We ran r²SCAN on a Si-on-Ge substitution (SiGe) (8-fold site) in Ca5Ge3O (Fmmm, #69) (substituted fraction x = 1/12) and found that its density of states within about 0.4 eV of the Fermi level is 0.521 states/eV per atom.